At the PET-OMAD-S (machine-learned potential) level, Al₃B₄N₅As₂ in #44 shows a lowest zone-centre optic mode frequency (negative when imaginary) of 93.84 cm⁻¹.